## Ga2ZnAu8 (P-1, no. 2)
r²SCAN results
K_0: 124 GPa

## Ir2RuNb (P4/mmm, no. 123)
r²SCAN results
K_0: 323 GPa

## Ca2N2Se (P-1, no. 2)
r²SCAN results
K_0: 59 GPa

## MnSrSbO6 (P312, no. 149)
r2SCAN+U results
K_0: 102 GPa

## AgMoS2O8 (C2/m, no. 12)
r2SCAN+U results
K_0: 44 GPa

## TlTbTe2 (R-3m)
r2SCAN+rVV10 results
K_0: 36 GPa

## InTaRu2 (Fm-3m, no. 225)
r²SCAN results
K_0: 242 GPa

## Al2Ir2CoFeV2 (P-4m2, no. 115)
r²SCAN results
K_0: 212 GPa